DFT results

* a-Si₃N₄ surface bearing 4.3 NH₂ groups and 4.3 NH groups per nm², reaction [C5H7O2]* + RuO4 → [C5H7O2]O2RuO2* at a full inhibitor layer of acetylacetone (enol) (bound by Hacac + NH2* → C5H7O2* + NH3; 3.4 per nm²), less one molecule per cell,, slab cell with a surface area of 1.16 nm²: HSE06-D3(BJ)//r²SCAN+rVV10 (remark: not checked against measurements; an unconfirmed saddle; its edge-sharing tetrahedra may be unusually reactive; one patch of a glass that a learned potential made; the slab has a lower form) transition-state energy (relative to the separated reactants) -0.24 eV, activation barrier (from the adsorbed state) 0.25 eV
* a shorted capacitor of tetragonal (P4mm) BaTiO3 (001) between Rh-ended RhAl(001) electrodes, 17 cation planes thick, ending in BaO, CsCl-type RhAl strained to fit the film, abrupt single-domain model, planes counted from the interface that the polarization points away from: r²SCAN+rVV10 (remark: not checked against measurements; the electrode is strained by up to 5.7%) out-of-plane polar cation-anion offset in cation plane 7 0.13 Å, out-of-plane polar cation-anion offset in cation plane 8 0.15 Å, out-of-plane polar cation-anion offset in cation plane 9 0.13 Å, out-of-plane polar cation-anion offset in cation plane 10 0.14 Å, out-of-plane polar cation-anion offset in cation plane 11 0.13 Å, out-of-plane polar cation-anion offset in cation plane 12 0.14 Å
* wet chemical oxidation of the Si-Sn bond in SiGeSn (cluster model SiH₂(OH)-SnH₃) by aqueous H₂O₂, stepwise oxidation mechanism, 3 additional explicit waters, etchant concentration 1 mol/L: ωB97M-V/SMD//B3LYP-D4 (remark: this method missed its lab check) Gibbs energy of the reactant complex relative to the separated reactants (25 °C) 24.0 kJ/mol, Gibbs energy of the first transition state relative to the separated reactants (Si-O forms, Si-Sn breaks and H transfer, 25 °C) 62.6 kJ/mol, Gibbs energy of the intermediate relative to the separated reactants (with the bond broken and a new group on the center, 25 °C) 52.6 kJ/mol, Gibbs energy of the second transition state relative to the separated reactants (Sn-O forms, O-O breaks and H transfer, 25 °C) 82.4 kJ/mol, Gibbs energy of the product complex relative to the separated reactants (25 °C) -442.2 kJ/mol
* dissociation of adsorbed Ni(CH₃N(CH₃)CH₂C(CH₃)O) into adsorbed Ni and adsorbed CH₃N(CH₃)CH₂C(CH₃)O on Ni/Si-terminated NiSi(111): harmonic transition-state theory on r²SCAN+rVV10//rev-vdW-DF2 (remark: the same calculation in rev-vdW-DF2 missed its lab check on barriers; the barrier may be too low, as DFT didn't follow the whole path) log10 of the forward rate constant in s⁻¹ (200 °C) 5.2, log10 of the forward rate constant in s⁻¹ (300 °C) 6.6, log10 of the forward rate constant in s⁻¹ (400 °C) 7.5, log10 of the backward rate constant in s⁻¹ (300 °C, per site at unit coverages) 3.1
* amorphous TiO2 with 4.1 OH per nm², reaction O-H* + HfI4 → O-HfI3* + HI, 1.46 nm² cell: HSE06-D3(BJ)//r²SCAN+rVV10 (remark: r2SCAN+rVV10 missed its lab check on barriers; one patch of a glass that a learned potential made) activation barrier (from the adsorbed state) 0.70 eV, transition-state energy (relative to the separated reactants) -2.07 eV
* reaction CN* → C* + N* on N/Ti-terminated TiN(100): optB88-vdW//rev-vdW-DF2 (remark: not checked against measurements) reaction energy (each species adsorbed separately) 2.86 eV
* hydroxylated m-ZrO₂(1̄11) slab carrying 4.5 bridging OH per nm², reaction SiMe3(NMe2) → SiMe3* + NMe2* (SiMe3(NMe2) = (dimethylamino)trimethylsilane), slab cell with a surface area of 1.33 nm²: r²SCAN+rVV10 (remark: not checked against measurements) reaction energy (from the separated reactants to the adsorbed products, with the surface annealed) -0.87 eV
* reaction NbCl₅(g) + SiH₄(g) → Nb(SiH₃)Cl₄(g) + HCl(g): ωB97X-D3(BJ) Nb-Cl distance (reacting bond in the first reactant) 2.30 Å, Nb-Cl Mayer bond order (reacting bond in the first reactant) 1.13, Hirshfeld charge on the Nb in the first reactant 0.74 e, H-Si distance (reacting bond in the second reactant) 1.48 Å, H-Si Mayer bond order (reacting bond in the second reactant) 0.96
* gaseous InFBr2, name: dibromofluoroindium: ωB97M-V//ωB97X-D3(BJ) Br 4p share of the orbital emptied by vertical ionization 97 %, root-mean-square radius of the orbital emptied by vertical ionization 1.7 Å
* Cu₄CsS₃ (P4/mmm), crystal structure from r2SCAN: HSE06 + Boltzmann transport with a constant relaxation time (remark: the same calculation in r2SCAN missed its lab check on Hall coefficients for a constant mean free path; so anisotropic that a polycrystal's value can lie far from the mean; numerically unsure, as it hardly conducts in one direction) ordinary weak-field Hall coefficient at 295 K (negative if electron-like) (field along a) 0.620 ×10⁻¹⁰ m³/C, ordinary weak-field Hall coefficient at 295 K (negative if electron-like) (field along c) 7.19 ×10⁻¹⁰ m³/C, ordinary weak-field Hall coefficient at 295 K (negative if electron-like) (averaged over directions) 2.81 ×10⁻¹⁰ m³/C
* the gas-phase ion-pair formation e⁻ + Fe(C6H6) → Fe⁻ + C6H6⁺ + e⁻: PBE0-D3(BJ)//ωB97X-D3(BJ) (remark: not checked against measurements) thermochemical threshold energy at 0 K 9.30 eV
* wurtzite AlN with B on 8.33% of the cation sites, (0001) film at -3% biaxial strain, one quasi-random Al44B4N48 cell, lowest unconstrained path found for polarization reversal in 48 formula units: r²SCAN+rVV10 volume per cation site (at the transition state) 19.50 Å³, c/a ratio (at the transition state) 1.720, calculated band gap (at the transition state) 4.75 eV
* gaseous MoO2Cl(OtBu), name: (tert-butoxo)chlorodioxomolybdenum: binary-encounter-Bethe (BEB) theory on Hartree-Fock orbitals with an ωB97M-V threshold (remark: not checked against measurements; Hartree-Fock's electronic state may differ from DFT's) electron-impact ionization rate coefficient (Maxwellian electrons, kT = 2 eV) 1.5e-16 m³/s, electron-impact ionization rate coefficient (Maxwellian electrons, kT = 3 eV) 1.8e-15 m³/s, electron-impact ionization rate coefficient (Maxwellian electrons, kT = 5 eV) 1.6e-14 m³/s, electron-impact ionization rate coefficient (Maxwellian electrons, kT = 10 eV) 1.1e-13 m³/s
* 4H-silicon carbide, defect pair of a native C interstitial and a native C interstitial, 4H polytype, charge +1, spin 1/2, about Cs symmetry, nucleus: Si with 4 C at 1.81 to 1.86 Å, 2.68 Å from the atom with the most spin: HSE06 (remark: the isotropic part lacks core polarization) isotropic ²⁹Si hyperfine coupling a -38.1 MHz, axial ²⁹Si hyperfine coupling b (A∥ = a + 2b) -18.9 MHz
* clean (111) surface of iridium, Pt atom (bonded to 6 C) of intact adsorbed Pt(MeCp)Me3, surface coverage 0.98 nm⁻²: r²SCAN on r²SCAN+rVV10 geometries (remark: a charge-transfer final state, so the main line may lie higher) Bader charge of Pt (with the core hole, counting its charge) 0.45 e, adsorbate's gain of Bader electrons with the core hole (which overstates the charge transfer) 0.95
* C at the Σ7 (321)/[1̄11] symmetric tilt GB in bcc Mo, one solute per 0.93 nm² of boundary area: RPBE (remark: only its sign in r2SCAN was checked against measurements) Rice-Wang change in the work of separation per solute atom (negative if embrittling) (solute at its most stable site on either fracture surface) 0.17 eV